Simulation summary

formula & space group & case & functional & remark & result \\
\hline
Ir2BiO6 & P-31m, trigonal & (11-20) surface, 5.3 Å film & HSE & not the ground state & magnetization M 0.11 μB per atom \\
KNaPdS2 & Cmc21, orthorhombic & (010) surface, 5.5 Å film & HISS & - & calculated minimum vertical band gap 2.913 eV \\
Ti6CoS2 & P-62m, hexagonal & - & r²SCAN & without LO-TO splitting & highest Γ-point phonon frequency 352 cm⁻¹ \\
Sn5O6 & P21/c, monoclinic & Tl replacing Sn (site 1 of 3), 10% Tl & HSE & - & calculated width of the largest electronic gap close to E_F 1.216 eV; calculated E_LUMO − E_HOMO 0.000 eV \\
orthorhombic CsO4I & - & (001) surface, 7.2 Å film & r²SCAN & - & specific surface energy 0.12 J/m2 \\
rhombohedral perovskite KNbO3 & - & vanadium replacing Nb, 25% V & GLLB-SC & - & calculated width of the largest electronic gap close to E_F 4.139 eV; calculated E_LUMO − E_HOMO 4.139 eV \\
Zn3Se2Te & P31m, trigonal & - & r²SCAN & - & E_f -0.73 eV per atom \\
Mg2HgZn5S8 & P3m1 & neutral Zn vacancy (site 3 of 5), 64-atom cell, from the pure elements & LDA & doubtful: it includes the strain energy of another functional's geometry & E_f 4.28 eV \\
GdAlO3 perovskite & Pnma & (100) surface, 5.3 Å film & r²SCAN & - & magnetization M 1.40 μB per atom \\
BaSr2Zn & P4mm & (110) surface, 5.7 Å film & vdW-DF-cx & - & average DOS within approximately ±0.2 eV of the Fermi level 0.734 states/eV per atom \\
MgCu3Ga2 & P63/mmc & (10-10) surface, 7.2 Å film & GGA-PBEsol & doubtful & average DOS within approximately ±0.2 eV of the Fermi level 0.440 states/eV per atom \\
W7Ag & Cmmm, orthorhombic & (100) surface, 7.9 Å film & HSE & - & average DOS within approximately ±0.2 eV of the Fermi level 0.571 states/eV per atom \\
SrMg6La5 & Immm & - & r2SCAN+SOC & doubtful: it includes the strain energy of another functional's geometry & E_f -0.10 eV per atom \\
RuAgCuO4 & Imma, orthorhombic & neutral Ag monovacancy, 28-atom cell & r2SCAN+D3(BJ)-ATM & - & average DOS within approximately ±0.4 eV of the Fermi level 0.344 states/eV per atom; degree of spin polarisation around E_F 10.69 %; total spin moment per cell 7.925 μ_B; maximum atom-resolved spin moment 1.521 μ_B \\
Cd6S5Se & C222, orthorhombic & - & HSE & - & calculated width of the largest electronic gap close to E_F 1.971 eV; calculated E_LUMO − E_HOMO 1.971 eV \\
Ba3HfFe2O9 & P-3m1 & neutral Fe vacancy, 30-atom cell & GGA-PBEsol & - & calculated E_LUMO − E_HOMO 0.000 eV \\
AgInGeS4 & I-4, tetragonal & - & B1WC & - & calculated width of the largest electronic gap close to E_F 2.647 eV; calculated E_LUMO − E_HOMO 2.647 eV \\
PdCu6Zn & P-6m2, hexagonal & Pt replacing Pd, 1 in 6 & r2SCAN+rVV10 & - & average DOS within approximately ±0.4 eV of the Fermi level 0.316 states/eV per atom \\
YIrGa & Pnma & (001) surface, 11.5 Å film & HSE03 & - & calculated bandgap energy 0.00 eV \\
CdNiC2O6 & R-3, rhombohedral & Co replacing Ni, 1 in 7 & LDA+U & - & calculated width of the largest electronic gap close to E_F 2.411 eV; calculated E_LUMO − E_HOMO 2.411 eV \\
Ru5Ni2 & R-3m, rhombohedral & - & vdW-DF2 & - & average DOS within approximately ±0.2 eV of the Fermi level 1.310 states/eV per atom \\
CdTiTeO6 & P312, trigonal & - & GGA-PBEsol & - & incompressibility 123 GPa \\
Zn3In2Ge3N8 & Pm, monoclinic & O replacing N (site 2 of 8), 1 in 16 & HSE & - & calculated width of the largest electronic gap close to E_F 0.873 eV; calculated E_LUMO − E_HOMO 0.000 eV \\
Cd4HgS2Se3 & R3m & - & TASK & - & effective mass of electrons 0.13 m_e \\
Hf3NiGe2 & Pnma, orthorhombic & (100) surface, 10.6 Å film & vdW-DF3-opt2 & doubtful: it includes the strain energy of another functional's geometry & specific surface energy 2.03 J/m2 \\
W2Mo2Co & Cm, monoclinic & - & EAM (force field) & - & volume 15.3 Å3/atom \\
CdZn3Se3Te & R3m, rhombohedral & - & GGA-PBEsol & doubtful & ε_s 11.6 \\
YNi2Al2 & I4/mmm, tetragonal & (100) surface, 3.9 Å film & r2SCAN+rVV10 & - & electron work function 4.15 eV \\
CoSe2 & - & film, in (100) orientation,, about 9 Å thick, with S for the outermost Se & GGA-PBEsol & - & avg. NN distance r_NN 2.252 Å; thickness t measured between outermost atomic centres 7.109 Å; separation between a replacement atom and the closest atom in the rest of the thin film 2.178 Å \\
Au2CuIn2Sn & P-4m2 & Pb substituting for In (4-fold site), 1 in 8 & r2SCAN+SOC & doubtful: it includes the strain energy of another functional's geometry & substitutional energy 0.67 eV \\
V4Rh & C2/m, monoclinic & (010) surface, 6.2 Å film & SevenNet-l3i5 (machine-learned potential) & - & specific surface energy 2.23 J/m2 \\
Cs2Rb2TeSSe4 & Cm, monoclinic & - & r²SCAN & - & calculated bandgap energy 1.15 eV \\